[CCSD(T)//ωB97X-D3(BJ)] the gas-phase dissociation SnMe3 → SnMe2 + CH3 (remark: not checked against measurements): bond dissociation energy at 0 K = 1.64 eV
[rev-vdW-DF2] SiClI2* → SiI2* + Cl* on Co/Si-terminated CoSi(100): Cl-Si distance in the transition state (breaking bond) = 2.74 Å, magnitude of the transition state's imaginary frequency (rigid slab) = 102 cm-1, net Bader charge on the adsorbate in the transition state = -0.33 e, zero-point correction to the forward barrier = -0.01 eV
[TASK on r2SCAN geometries] heavily aluminum-doped 4H-SiC (P6_3mc) with 1.56% silicon-site substitution (7.6×10²⁰ cm⁻³), periodic array of neutral dopants, site beside 4 C (hexagonal), at the undoped r2SCAN lattice, site symmetry 3m, no spin-orbit coupling (remark: not checked against measurements; another form is close in energy, and other methods may prefer it): shift of the valence band edge on doping (aligned at the host's cores) = 0.065 eV, spectral weight kept by the valence band edge = 92 %, share of the valence band edge on Al = 1.4 %, shift of the conduction band edge on doping (aligned at the host's cores) = 0.042 eV, spectral weight kept by the conduction band edge = 99 %, share of the conduction band edge on Al = 0.5 %
[ωB97M-V/SMD//B3LYP-D4] fourth transition state in the aqueous cleavage of the Si-N bond of Si(NH2)2F-NHSiH3 (a cluster model of silicon nitride) by HF with acetic acid, 3 further explicit waters, etchant at 1 mol/L, its parts already together, associative path; at this point: H transfer: Si-N Wiberg bond order (bond to the leaving group) = 0.66, intrinsic atomic orbital charge on the central Si = 1.85 e, intrinsic atomic orbital charge on the leaving N = -1.20 e
[LC-ωPBE-D3(BJ)/SMD//B3LYP-D4] aqueous cleavage of the Si-O bond of Si(OH)2(O⁻)-OSiH3 (a cluster model of SiO2 in an alkali) by water (helped by H3PO4), 3 further explicit waters, etchant at 1 mol/L, associative path (remark: this method missed its lab check; the change with temperature is unreliable): log10 of the Eyring rate per bond in s⁻¹ (80 °C, 1 mol/L of etchant) = 4.2, log10 of the Eyring rate per bond in s⁻¹ (160 °C, 1 mol/L of etchant) = 5.8
[a collision-limit estimate on ωB97M-V//PBE0-D3(BJ)] the gas-phase reaction HfCl2(NH2)2 → HfCl2(NH2) + NH2 (remark: not checked against measurements): log10 of an upper bound on the high-pressure rate constant in s⁻¹ (200 °C) = -31.1, log10 of an upper bound on the high-pressure rate constant in s⁻¹ (300 °C) = -22.6, log10 of an upper bound on the high-pressure rate constant in s⁻¹ (400 °C) = -16.6
[HSE06] GaP, defect pair of an interstitial H atom and a vacant P site, in its lowest form at each charge (remark: not checked against measurements): change in formation energy at a hydrostatic volume change of -1.5% (charge -1, Fermi level at the valence band top) = -99 meV, change in formation energy at a hydrostatic volume change of +1.5% (charge -1, Fermi level at the valence band top) = 78 meV, change in formation energy at -2% biaxial strain in the (001) plane in the most favourable orientation (charge -1, Fermi level at the valence band top) = -511 meV, change in formation energy at +2% biaxial strain in the (001) plane in the most favourable orientation (charge -1, Fermi level at the valence band top) = -153 meV, change in formation energy at -1% strain under uniaxial stress along [110] in the most favourable orientation (charge -1, Fermi level at the valence band top) = -227 meV, change in formation energy at +1% strain under uniaxial stress along [110] in the most favourable orientation (charge -1, Fermi level at the valence band top) = -54 meV
[r2SCAN+rVV10//rev-vdW-DF2] SiI3(ads) on NiSi(111) with Ni/Si termination (remark: the same calculation in rev-vdW-DF2 missed its lab check): formation energy (against HI(g), SiH4(g) and H2(g)) = -3.86 eV
[scalar-relativistic r2SCAN] isolated Cl⁰–Rh⁰ atom pair, lowest electronic state found, relative to the separate atoms (remark: not checked against measurements): interaction energy (2 Å apart) = -3.185 eV
[scalar-relativistic r2SCAN] isolated Mo⁰–Hf⁰ atom pair, lowest electronic state found, the interaction energy over the bare nuclei's repulsion (remark: not checked against measurements): screening function (0.35 Å apart) = 0.0814, screening function (0.4 Å apart) = 0.0637, screening function (0.45 Å apart) = 0.0502, screening function (0.5 Å apart) = 0.0393, screening function (0.6 Å apart) = 0.0246, screening function (0.7 Å apart) = 0.0162
[r2SCAN] 4H-SiC, defect pair of substitutional N on the C site and substitutional F on the C site, 4H polytype, charge 0, on the C site with 4 Si at 1.89 Å and the C site with 4 Si at 1.88 to 1.90 Å: Bader charge of C (one atom 3.6 Å from the defect's centre) = -2.67 e, Bader charge of C (one atom 3.9 Å from the defect's centre) = -2.75 e, Bader charge of C (one atom 4.4 Å from the defect's centre) = -2.74 e, Bader charge of C (one atom 4.5 Å from the defect's centre) = -2.74 e, Bader charge of C (one atom 4.6 Å from the defect's centre) = -2.66 e
[vdW-DF2] SiH2(NMe2)2 adsorbed on bare cubic TaN(100), distorted, coverage 0.65 per nm², intact (remark: the thin slab distorts; the surface is metastable, as it has a lower form): shortest bond from adsorbate Si to surface N = 1.76 Å